DFT results

With r2SCAN+rVV10, we obtain for C8HKN4O2 in No. 14 a distance between the nearest nitrogen and hydrogen atoms of 1.02 Å, a distance between the nearest carbon and nitrogen atoms of 1.16 Å, a distance between the nearest carbon and oxygen atoms of 1.22 Å, a shortest C–C distance of 1.39 Å and a distance between the nearest potassium and oxygen atoms of 2.77 Å.
Calculations on TiCo3B2 in P6/mmm with r²SCAN yield a bare intraband plasma frequency ħω_p of 4.02 eV, a smallest principal value of unscreened ħω_p of 2.41 eV, a position of the lowest plasmon resonance of 17.20 eV, a negative of the ratio of the real to the imaginary part of the permittivity at 633 nm of 0.13, a solar absorptance of an opaque sample of 39 % and a luminous transmittance T_lum for a 10 nm thin film of 22 %.